Calculated properties

HfZrC2 (P4/nmm), neutral C vacancy (next to 1 Hf and 5 Zr), 32-atom cell; DFT-PBEsol; mean outward shift of the defect site's first shell of neighbours 0.066 Å; largest shift of a host atom 0.081 Å
W3Ag (Pm-3m), neutral W-on-Ag antisite, 32-atom cell; DFT-PBEsol; mean outward shift of the defect site's first shell of neighbours 0.016 Å; largest shift of a host atom 0.016 Å
CsLiO4S (P6_3), neutral oxygen monovacancy (V_O) (5-fold site), 28-atom cell; DFT-PBE; mean outward shift of the defect site's first shell of neighbours -0.148 Å; largest shift of a host atom 0.291 Å
A15 GeNb3 (Pm-3n), neutral germanium monovacancy (V_Ge), 32-atom cell; DFT-PBE; mean outward shift of the defect site's first shell of neighbours 0.023 Å; largest shift of a host atom 0.025 Å
ordered Ge0.5625Si0.4375 (Pm), neutral germanium monovacancy (V_Ge) (site 8 of 9), 32-atom cell; DFT-PBEsol; mean outward shift of the defect site's first shell of neighbours -0.351 Å; largest shift of a host atom 0.398 Å
LaO8Ta2Y (C2), neutral oxygen monovacancy (V_O) (site 1 of 4), 24-atom cell; DFT-PBEsol; mean outward shift of the defect site's first shell of neighbours 0.028 Å; largest shift of a host atom 0.168 Å
CoGa5Y (P4/mmm), neutral cobalt-on-gallium antisite defect (Co_Ga) (12-fold site), 28-atom cell; DFT-PBE; mean outward shift of the defect site's first shell of neighbours -0.089 Å; largest shift of a host atom 0.155 Å
C2HfSi (R3m), neutral silicon monovacancy (V_Si), 28-atom cell; DFT-PBEsol; mean outward shift of the defect site's first shell of neighbours 0.446 Å; largest shift of a host atom 0.535 Å
ordered In0.5Ga0.5As0.25P0.75 (R3m), neutral arsenic monovacancy (V_As), 32-atom cell; DFT-PBE; mean outward shift of the defect site's first shell of neighbours -0.198 Å; largest shift of a host atom 0.357 Å
ordered BiSbTe2.5Se0.5 (P1), neutral tellurium monovacancy (V_Te) (site 3 of 5), 30-atom cell; DFT-PBE; mean outward shift of the defect site's first shell of neighbours -0.083 Å; largest shift of a host atom 0.384 Å
ordered Sc0.8In0.2N (C2/m), neutral scandium monovacancy (V_Sc) (site 2 of 2), 30-atom cell; DFT-PBE; mean outward shift of the defect site's first shell of neighbours 0.154 Å; largest shift of a host atom 0.172 Å
ordered W0.75Mo0.25S0.25Se1.75 (P3m1), neutral sulfur-on-selenium antisite defect (S_Se) (site 7 of 7), 36-atom cell; rev-vdW-DF2; mean outward shift of the defect site's first shell of neighbours -0.038 Å; largest shift of a host atom 0.040 Å
monoclinic HfO2 (P21/c), neutral O vacancy (3-fold site), 24-atom cell; DFT-PBE; mean outward shift of the defect site's first shell of neighbours -0.017 Å; largest shift of a host atom 0.069 Å
BiGeS4Sb (R3m), neutral antimony-on-germanium antisite defect (Sb_Ge), 28-atom cell; rev-vdW-DF2; mean outward shift of the defect site's first shell of neighbours 0.036 Å; largest shift of a host atom 0.077 Å
B1 HNa, neutral sodium monovacancy (V_Na), 32-atom cell; DFT-PBEsol; mean outward shift of the defect site's first shell of neighbours 0.166 Å; largest shift of a host atom 0.166 Å
BaCClNS (P2_1/m), neutral nitrogen-on-carbon antisite defect (N_C), 30-atom cell; DFT-PBEsol; mean outward shift of the defect site's first shell of neighbours -0.087 Å; largest shift of a host atom 0.175 Å